First-principles data

We ran BLYP on diamond-cubic germanium and found that its D(E) averaged from about 0.2 eV below to about 0.2 eV above EF is 0.056 states/eV per atom.
When full-Heusler AlMnNi2 is calculated with WC, the D(E) averaged from about 0.2 eV below to about 0.2 eV above EF is 0.675 states/eV per atom, the average vF is 4.199 10⁵ m/s, the spin polarization near the Fermi level is -33.34 % and the highest spin magnetic moment among all atomic sites is 3.188 μ_B.
We ran rev-vdW-DF2 on TaN [P63/mmc] and found that its D(E) averaged from about 0.2 eV below to about 0.2 eV above EF is 0.165 states/eV per atom.
We ran LDA on TaWS3Se [P3m1] and found that its D(E) averaged from about 0.2 eV below to about 0.2 eV above EF is 0.433 states/eV per atom.
When dinickel boride [No. 140] (biaxially strained by +2% in the (110) plane, cell otherwise fixed) is calculated with PBE, the D(E) averaged from about 0.2 eV below to about 0.2 eV above EF is 0.646 states/eV per atom, the energy relative to the unstrained structure is 11.64 meV atom⁻¹ and the average in-plane stress (σxx + σyy)/2 (tensile > 0) is 10.08 GPa.
We ran r2SCAN+SOC on Ge5Sn [No. 156] and found that its D(E) averaged from about 0.2 eV below to about 0.2 eV above EF is 0.034 states/eV per atom.
We ran PBE on Ge4Ni3Pt [No. 6] (biaxially strained by +2.25% in the (100) plane, cell otherwise fixed) and found that its D(E) averaged from about 0.2 eV below to about 0.2 eV above EF is 0.360 states/eV per atom.
We ran PBE on HgAg3 [Pm-3m] (on the lattice of HgTi3) and found that its D(E) averaged from about 0.2 eV below to about 0.2 eV above EF is 0.256 states/eV per atom and its average vF is 13.25 10⁵ m/s.
When MoN2V [No. 123] is calculated with LDA, the D(E) averaged from about 0.2 eV below to about 0.2 eV above EF is 0.870 states/eV per atom, the average vF is 3.766 10⁵ m/s and the highest spin magnetic moment among all atomic sites is 0.000 μ_B.
We ran PBE on Ca2FeNbO6 [No. 38] and found that its D(E) averaged from about 0.2 eV below to about 0.2 eV above EF is 0.273 states/eV per atom, its spin polarization near the Fermi level is -45.86 % and its highest spin magnetic moment among all atomic sites is 3.075 μ_B.
We ran vdW-DF-C09 on NbO6Pb2Ti [No. 160] and found that its D(E) averaged from about 0.2 eV below to about 0.2 eV above EF is 0.267 states/eV per atom.
When C3Nb2Ta [No. 71] (uniaxial strain ∥ [001]: -2.25%, transverse dimensions constant) is calculated with LAK, the D(E) averaged from about 0.2 eV below to about 0.2 eV above EF is 0.310 states/eV per atom.
When SSe3SnTi [No. 156] is calculated with PBEsol, the D(E) averaged from about 0.2 eV below to about 0.2 eV above EF is 0.131 states/eV per atom.
When B2Ga3P3Sb2 [No. 160] (P = 2 GPa) is calculated with r2SCAN (remark: doubtful: the k-mesh, or the interpolation on it, may be too coarse), the D(E) averaged from about 0.2 eV below to about 0.2 eV above EF is 0.102 states/eV per atom.
We ran LDA (VWN) on Fe3Ni2Pt [No. 123] (in the Fe3PtPd2 lattice) and found that its D(E) averaged from about 0.2 eV below to about 0.2 eV above EF is 0.865 states/eV per atom, its spin polarization near the Fermi level is -57.86 % and its highest spin magnetic moment among all atomic sites is 2.869 μ_B.
We ran PBE on a two-dimensional crystal of NbPdTaTe6 (remark: doubtful) and found that its D(E) averaged from about 0.2 eV below to about 0.2 eV above EF is 0.255 states/eV per atom.